DFT results

Compound & Space group & Method & Result \\
\hline
gallium niobate & P2$_{1}$2$_{1}$2, no. 18 & PBEsol & directional harmonic mean hole mass ⟨1/m$_{h}$*⟩⁻¹ 1.777 mₑ; polycrystalline shear modulus in the Voigt-Reuss-Hill approximation 49.93 GPa; VRH-averaged elastic modulus E 137.1 GPa; ν (Hill average) 0.373; isotropic aggregate V$_{P}$ 6.492 km s⁻¹ \\
SrSe$_{3}$ & P$\bar{4}$2$_{1}$m, no. 113 & r2SCAN & directional harmonic mean hole mass ⟨1/m$_{h}$*⟩⁻¹ 1.231 mₑ \\